According to r²SCAN, the (010) surface of Y2Zn3 (space group Cmcm) has a γ_surf of 0.92 J/m².

According to HSE, triclinic Li₂CaZrF₈ (space group P1̄) has a theoretical Eg (direct) of 7.54 eV, a volumetric mass density of 3.11 g/cc and an energy relative to the most stable decomposition products of 104 meV atom⁻¹.